DFT results

bare Pnma-NiSi(010) (shortest cell edge along b), surface Ni atom (bonded to H and 5 Si, and to Si of the adsorbate; 0.1 Å above the adsorbate-free surface's top heavy atom) beside intact adsorbed SiH2(NHtBu)2, coverage 0.44 per nm² by PBEsol ΔSCF on r2SCAN+rVV10 geometries (remark: its lab check passed, but had no case like this; the thin slab distorts; the surface is metastable, as it has a lower form; its calibration, in a metal, may not carry over) -> BE(Ni 2p3/2) relative to the Fermi edge with single-line experimental calibration 853.43 eV